Cu4GaP10 [R3m] / r2SCAN / incompressibility 87 GPa
Ni<sub>4</sub>Sb<sub>3</sub>Te<sub>5</sub> [R3] / r2SCAN+rVV10 / incompressibility 89 GPa
BaMn(PO<sub>4</sub>)F<sub>2</sub> [P2<sub>1</sub>/c] / r2SCAN+U / incompressibility 76 GPa
Ni<sub>8</sub>Zn [Immm] / r2SCAN+rVV10 / incompressibility 212 GPa